First-principles data

When the (110) surface plane of ThGa2 [#141] is calculated with r2SCAN+rVV10, the γ_surf is 1.56 J m-2.